compound, case, method, remark, result
chlorine-covered silicon (110) surface, "reaction SiH2(g) + Cl* → SiH2Cl* (insertion in a surface bond) at a surface Si atom, 1.25 nm² surface cell", HSE06-D3(BJ)//r2SCAN+rVV10 with a ωB97M-V cluster correction, not checked against measurements; includes the strain of a crowded layer, activation barrier (from the adsorbed state) 0.47 eV; reverse barrier 2.46 eV
dried amorphous SiO2 surface exposing strained Si sites (free OH density 1.4 nm⁻²), "reaction BuSH → SBu* + H* (by S-H scission, opening one of the surface's Si-O bonds; BuSH = butanethiol), 1.45 nm² supercell", rev-vdW-DF2//r2SCAN+rVV10, r2SCAN+rVV10 missed its lab check on barriers; one patch of a glass that a learned potential made; the slab has a lower form, activation barrier (from the adsorbed state) 0.44 eV; transition-state energy (relative to the separated reactants) -0.69 eV